## monoclinic HfO2 in P21/c, Pd on Hf's site, charge -2, atom: O with 1 Pd at 1.97 Å and 2 Hf at 1.99 to 2.12 Å, 2.0 Å from the defect
HSE06 ΔSCF on r²SCAN geometries results
remark: such values missed their lab check
oxygen 1s core-electron binding energy minus its value at the same site in the defect-free lattice: -0.56 eV
O 1s BE shift referenced to the mean over O sites in the pristine host: -0.82 eV